DFT results

Task: estimate the r2SCAN+rVV10 result for the reaction Ru(EtCp)2 → C14H17Ru* + H* (by C-H scission; Ru(EtCp)2 = bis(ethylcyclopentadienyl)ruthenium) at a full inhibitor layer of bis(dimethylamino)dimethylsilane (bound by SiMe2(NMe2)2 → SiC4H12N* + C2H6N*; 1.3 per nm²) on clean (110) facet of W (1.48 nm² supercell) (remark: not checked against measurements; an unconfirmed saddle; the inhibitors move aside, over an unknown barrier).
Answer: TS energy relative to separated reactants 0.65 eV, activation barrier from the adsorbed state 1.42 eV and inhibitor-induced shift in transition-state energy (inhibited minus uninhibited surface, each at its best site) 4.68 eV

Task: estimate the rev-vdW-DF2//r2SCAN+rVV10 result for the reaction [C2H3O2]* + HfCp2Cl2 → Cl* + [C2H3O2]Hf(C5H5)2Cl* (HfCp2Cl2 = dichlorobis(cyclopentadienyl)hafnium) at a full inhibitor layer of acetic acid (bound by AcOH + OH* → C2H3O2* + H2O; 6.7 per nm²), less one molecule per cell, on amorphous HfO<sub>2</sub> with 6.7 OH/nm² (1.19 nm² supercell) (remark: not checked against measurements; an unconfirmed saddle; one patch of a glass that a learned potential made).
Answer: TS energy relative to separated reactants 0.72 eV and activation barrier from the adsorbed state 1.40 eV

Q: What does r2SCAN+rVV10 give for the reaction Ti(NMe2)4 → C8H23N4Ti* + H* (by C-H scission; Ti(NMe2)4 = tetrakis(dimethylamido)titanium) at a full inhibitor layer of aniline (bound by aniline → C6H6N* + ½ H2; 1.9 per nm²), less one molecule per cell, on clean (0001) facet of Ru (1.57 nm² supercell) (remark: not checked against measurements)?
A: The TS energy relative to separated reactants is -2.36 eV, the activation barrier from the adsorbed state is 0.45 eV, the inhibitor-induced shift in transition-state energy (inhibited minus uninhibited surface, each at its best site) is 0.98 eV and the E(adsorbed products) − E(separated reactants) is -3.40 eV.

Q: What does rev-vdW-DF2//r2SCAN+rVV10 give for the reaction O-H* + Hf(NMe2)4 → O-Hf(NMe2)3* + HNMe2 (Hf(NMe2)4 = tetrakis(dimethylamido)hafnium) at a full inhibitor layer of tris(dimethylamino)(methyl)silane (bound by SiMe(NMe2)3 + H* → SiC5H15N2* + C2H7N; 1.4 per nm²) on amorphous SiO2 with 4.1 OH per nm² (1.45 nm² cell) (remark: not checked against measurements; one patch of a glass that a learned potential made; the slab has a lower form)?
A: The TS energy relative to separated reactants is -0.24 eV, the activation barrier from the adsorbed state is 0.57 eV, the E(adsorbed products) − E(separated reactants) is -0.88 eV and the overall reaction energy, separated reactants to separated products is -0.67 eV.

Task: estimate the ωB97M-V//r2SCAN+rVV10 result for the reaction [C5HF6O2]* + Mo(CO)6 → [C5HF6O2]Mo(CO)5* + CO at a full inhibitor layer of hexafluoroacetylacetone (enol) (bound by Hhfac + NH2* → C5HO2F6* + NH3; 1.7 per nm²), less one molecule per cell, on amorphous Si<sub>3</sub>N<sub>4</sub> surface with 4.3 NH<sub>2</sub> nm⁻² and 4.3 NH nm⁻² (1.16 nm² supercell) (remark: not checked against measurements; its edge-sharing tetrahedra may be unusually reactive; one patch of a glass that a learned potential made; the slab has a lower form).
Answer: TS energy relative to separated reactants 0.68 eV, activation barrier from the adsorbed state 1.47 eV, E(adsorbed products) − E(separated reactants) 0.20 eV and overall reaction energy, separated reactants to separated products 0.42 eV

Task: estimate the optB88-vdW//r2SCAN+rVV10 result for the reaction Ru(EtCp)(dmpd) → Ru(EtCp)* + dmpd* (Ru(EtCp)(dmpd) = (2,4-dimethylpentadienyl)(ethylcyclopentadienyl)ruthenium) at a full inhibitor layer of ethanol (bound by EtOH → C2H5O* + ½ H2; 6.7 per nm²) on clean TiN(100) (1.78 nm² supercell) (remark: not checked against measurements; a surface atom is drawn up, over an unknown barrier; from a constrained structure, not a true saddle).
Answer: TS energy relative to separated reactants 6.56 eV, activation barrier from the adsorbed state 7.30 eV and inhibitor-induced shift in transition-state energy (inhibited minus uninhibited surface, each at its best site) 6.58 eV

Task: estimate the optB88-vdW//r2SCAN+rVV10 result for the reaction O-[C4H12NSi]* + HfCl4 → O-HfCl3* + [C4H12NSi]Cl* at a full inhibitor layer of (dimethylamino)trimethylsilane (bound by SiMe3(NMe2) → SiC4H12N* + CH3*; 0.9 per nm²) on clean amorphous Al<sub>2</sub>O<sub>3</sub> (1.11 nm² supercell) (remark: not checked against measurements; from a constrained structure, not a true saddle; one patch of a glass that a learned potential made).
Answer: TS energy relative to separated reactants 0.04 eV and activation barrier from the adsorbed state 2.40 eV